formula & space group & case & theory & nearest-neighbor distance of Cr in bulk, q = 0 [Å] & Löwdin partial charge of Cr in the bulk for the 0 charge state [e] & m$_{Hirshfeld}$(Cr) in the bulk, q = 0 [Bohr magnetons] & relaxation volume Ω$_{rel}$ in the bulk for charge state 0 [Å3] \\
\hline
silicon & Fd$\bar{3}$m & Cr substituting for Si at the 90° Shockley partial, Burgers vector 1/6⟨112⟩, line along ⟨110⟩, glide plane (111), core structure: glide set, with the double-period reconstruction, one defect per 15.4 Å of line & r²SCAN & 2.41 & 0.72 & 2.75 & 3.4 \\